First-principles data

monoclinic Co2Cu5Ni5 intermetallic (space group C2/m) ((001) plane strained biaxially by -0.75%) was studied in EAM (force field), where its E_strained − E_unstrained equals 0.766 meV/atom and its direction-averaged in-plane stress σip (positive for tension) equals -1.481 GPa.
Within PET-MAD-S 1.6 (machine-learned potential), cubic W6NiGa intermetallic (space group Pm-3) ((110) plane strained biaxially by +3.6%) is found to have an E_strained − E_unstrained of 46.84 meV/atom and a direction-averaged in-plane stress σip (positive for tension) of 13.69 GPa.
Within SevenNet-l3i5 (machine-learned potential), orthorhombic Ag2Al intermetallic (space group Cmmm) (under uniaxial strain of +1% in the [010] direction, other dimensions fixed) is found to have an E_strained − E_unstrained of 0.583 meV/atom and a longitudinal stress in uniaxial tension (+) or compression (−) of 1.074 GPa.
cubic manganese nitride (Mn4N) (space group Pm-3m) ((110) plane strained biaxially by -1.5%) was studied in DFT (PBEsol) (remark: doubtful), where its E_strained − E_unstrained equals 7.540 meV/atom and its direction-averaged in-plane stress σip (positive for tension) equals -8.368 GPa.
orthorhombic Ti3TaCo4Al4 intermetallic (space group Pmm2) ((001) plane strained biaxially by -0.5%) was studied in PET-OMat-S (machine-learned potential), where its E_strained − E_unstrained equals 0.350 meV/atom and its direction-averaged in-plane stress σip (positive for tension) equals -0.790 GPa.
Within PET-OMat-S (machine-learned potential), W6Ni7 (space group R-3m) (+0.5% biaxial strain in the (0001) plane) is found to have an E_strained − E_unstrained of 0.943 meV/atom and a direction-averaged in-plane stress σip (positive for tension) of 2.309 GPa.
Within r2SCAN meta-GGA, Y6ScInN8 (space group P2/m) (-0.5% biaxial strain in the (100) plane) is found to have an E_strained − E_unstrained of 0.882 meV/atom and a direction-averaged in-plane stress σip (positive for tension) of -1.837 GPa.
Within PET-OMat-S (machine-learned potential), tetragonal VSn4 intermetallic (space group I-42m) (uniaxial strain ε = +2% along [100]) is found to have an E_strained − E_unstrained of -2.138 meV/atom and a longitudinal stress in uniaxial tension (+) or compression (−) of -0.087 GPa.
Within MACE-MPA-0 (machine-learned potential), monoclinic tungsten gallium phosphide (WGaP) (space group C2) ((001) plane strained biaxially by +1.5%) is found to have an E_strained − E_unstrained of 4.069 meV/atom and a direction-averaged in-plane stress σip (positive for tension) of 3.025 GPa.
trigonal gold indium antimonide (Au2In2Sb) (space group P-3m1) ((0001) plane strained biaxially by +2%) was studied in DFT (PBEsol) (remark: doubtful), where its E_strained − E_unstrained equals 3.168 meV/atom.
rhombohedral BiAlO3 ((11-20) plane strained biaxially by -1%) was studied in r2SCAN meta-GGA, where its E_strained − E_unstrained equals 2.282 meV/atom and its direction-averaged in-plane stress σip (positive for tension) equals -3.001 GPa.
hexagonal indium aluminum sulfide (InAlS3) (space group P63/mmc) ((10-10) plane strained biaxially by -2%) was studied in PET-MAD-S 1.6 (machine-learned potential), where its E_strained − E_unstrained equals 6.016 meV/atom and its direction-averaged in-plane stress σip (positive for tension) equals -2.344 GPa.
Within r2SCAN+D3(BJ), monoclinic lithium yttrium bromide (LiYBr4) (space group P2/m) (uniaxial strain ε = +1% along [010]) is found to have an E_strained − E_unstrained of 0.395 meV/atom and a longitudinal stress in uniaxial tension (+) or compression (−) of 0.429 GPa.
Within GFN1-xTB (tight binding), ramsdellite TiO2 (space group Pnma) (+2.4% uniaxial strain along [001]) is found to have an E_strained − E_unstrained of 1.763 meV/atom and a longitudinal stress in uniaxial tension (+) or compression (−) of 2.385 GPa.
rhombohedral indium telluride (In7Te10) (space group R32) ((0001) plane strained biaxially by +1.5%) was studied in MACE-MPA-0 (machine-learned potential), where its E_strained − E_unstrained equals 1.370 meV/atom and its direction-averaged in-plane stress σip (positive for tension) equals 0.362 GPa.
Within PET-MAD-S 1.6 (machine-learned potential), cubic ordered Ta0.25Nb0.75B (space group Pm-3m) (uniaxial strain ε = +1.6% along [110]) is found to have an E_strained − E_unstrained of 2.920 meV/atom and a longitudinal stress in uniaxial tension (+) or compression (−) of 4.704 GPa.
Ca2Cd3Cu2 (space group C2/m) (-0.8% biaxial strain in the (001) plane) was studied in PET-OMat-S (machine-learned potential), where its E_strained − E_unstrained equals 0.597 meV/atom and its direction-averaged in-plane stress σip (positive for tension) equals -0.551 GPa.
perovskite LaNiO3 (space group R-3c) (uniaxial strain ε = +2.4% along [1-100]) was studied in r2SCAN meta-GGA, where its E_strained − E_unstrained equals 2.786 meV/atom and its longitudinal stress in uniaxial tension (+) or compression (−) equals 4.251 GPa.
Hf2Ir2CoNiAl2 (space group P-4m2) (+2% uniaxial strain along [100], other dimensions held) was studied in r2SCAN meta-GGA (remark: doubtful), where its E_strained − E_unstrained equals 5.599 meV/atom.
rhombohedral Sb4Te3 (space group R-3m) ((0001) plane strained biaxially by -0.75%) was studied in optPBE-vdW, where its E_strained − E_unstrained equals 0.791 meV/atom and its direction-averaged in-plane stress σip (positive for tension) equals -0.490 GPa.
Within PET-OMat-S (machine-learned potential), tetragonal gadolinium cobalt aluminum silicide (Gd2CoAl4Si2) (space group I4/mmm) (+1.5% [110]/[001] shear strain) is found to have an E_strained − E_unstrained of 0.664 meV/atom and a shear stress σs of 0.775 GPa.
rhombohedral Cd2AuZn3 intermetallic (space group R-3m) (under biaxial strain of +2% in the (0001) plane, other dimensions fixed) was studied in SevenNet-l3i5 (machine-learned potential), where its E_strained − E_unstrained equals 5.674 meV/atom and its direction-averaged in-plane stress σip (positive for tension) equals 2.379 GPa.
tetragonal ordered CdS0.4Se0.6 (space group I4/mmm) (uniaxial strain ε = -1.2% along [001]) was studied in r2SCAN meta-GGA, where its E_strained − E_unstrained equals 1.152 meV/atom and its longitudinal stress in uniaxial tension (+) or compression (−) equals -1.291 GPa.
orthorhombic barium zinc oxide (Ba2ZnO3) (space group Immm) (uniaxial strain ε = +1% along [100]) was studied in r2SCAN meta-GGA, where its E_strained − E_unstrained equals 0.424 meV/atom and its longitudinal stress in uniaxial tension (+) or compression (−) equals 0.941 GPa.
Within rev-vdW-DF2, trigonal lead cadmium bromide (Pb2CdBr6) (space group P-31m) (under uniaxial strain of -1.5% in the [11-20] direction, other dimensions fixed) is found to have an E_strained − E_unstrained of 1.052 meV/atom and a longitudinal stress in uniaxial tension (+) or compression (−) of -0.540 GPa.
Within r2SCAN meta-GGA, double perovskite NaLa2TaO6 ((100) plane strained biaxially by +1.6%) is found to have an E_strained − E_unstrained of 4.159 meV/atom and a direction-averaged in-plane stress σip (positive for tension) of 3.142 GPa.
orthorhombic vanadium tungsten silicide (VW2Si6) (space group Immm) (uniaxial strain ε = +1.6% along [100]) was studied in MACE-MPA-0 (machine-learned potential), where its E_strained − E_unstrained equals 3.993 meV/atom and its longitudinal stress in uniaxial tension (+) or compression (−) equals 5.964 GPa.
Within r2SCAN+SOC, tetragonal InTe ((100) plane strained biaxially by -1.6%) is found to have an E_strained − E_unstrained of 2.650 meV/atom and a direction-averaged in-plane stress σip (positive for tension) of -0.816 GPa.
Within PET-OMAD-S (machine-learned potential), monoclinic Ag6Ge2O7 (space group P21) (uniaxial strain ε = +1% along [001]) is found to have an E_strained − E_unstrained of 0.067 meV/atom and a longitudinal stress in uniaxial tension (+) or compression (−) of 0.194 GPa.
Within PET-OMat-S (machine-learned potential), tetragonal RhIn3 intermetallic (space group P42/mnm) ((110) plane strained biaxially by +1.5%) is found to have an E_strained − E_unstrained of 3.756 meV/atom and a direction-averaged in-plane stress σip (positive for tension) of 1.702 GPa.
monoclinic strontium uranium copper sulfide (Sr2UCu2S5) (space group C2/m) (+3% [001]/[010] shear strain) was studied in SevenNet-0 (machine-learned potential), where its E_strained − E_unstrained equals 1.036 meV/atom and its shear stress σs equals 0.510 GPa.
Within PET-OMat-S (machine-learned potential), orthorhombic molybdenum chromium carbide (MoCr2C) (space group Cmcm) (uniaxial strain ε = -1.5% along [100]) is found to have an E_strained − E_unstrained of 2.079 meV/atom and a longitudinal stress in uniaxial tension (+) or compression (−) of -4.313 GPa.